[r2SCAN+D3(BJ)+SOC] ZrCuSiAs-type LaZnAsO, Zn-site Hg (Hg_{Zn}), on 1 of 8 sublattice sites: substitution energy = 1.00 eV